Computed values

Crystal; Case; Functional; Remark; Harmonic frequency [1/cm]
adsorbate-free Si(100) with tilted dimers in a p(2×2) arrangement; "band of the rock of CH3 bonded to N (the 2nd highest in wavenumber of 3 such; one mode per cell) at the reacting site after the step SiMe3(NMe2) → SiMe3* + NMe2*, slab model with a cell area of 1.2 nm²"; rev-vdW-DF2; the product may have lower forms; 1116
a-SiO2 (4.1 OH/nm²); "band of the antisymmetric C-H stretch of CH2 bonded to two C (mixed with the antisymmetric C-H stretch of CH2 bonded to C and Si; one mode per cell) at the reacting site after the step O-H* + Si(nPr)Cl3 → O-Si(nPr)Cl2* + HCl, slab model with a cell area of 1.5 nm²"; GGA-PBEsol; "such values missed their lab check in r2SCAN+rVV10; one small patch, and a learned potential made the glass; the product may have lower forms"; 2973